| formula | system | functional | remark | volume per cation site (at the transition state) [Å³] | calculated band gap (at the transition state) [eV] |
|---|---|---|---|---|---|
| vacancy-compensated Ca-doped Pca2₁ HfO2, Ca on 3.12% of cation sites and vacancies on 1.56% of O sites | (001) film at -3% biaxial strain, one quasi-random Hf31CaO63 cell, lowest unconstrained path found for polarization reversal in 32 formula units | r2SCAN+rVV10 | - | 32.05 | 4.19 |
| Gd–Ge co-doped polar o-phase ZrO2 (Pca2_1) with Gd on 6.25% and Ge on 3.12% of cation sites, compensated by vacancies on 1.56% of O sites | stress-free, one quasi-random Zr29Gd2GeO63 cell, uniform polarization reversal through the tetragonal structure | r2SCAN+rVV10 | 4f levels left out | 34.28 | 4.09 |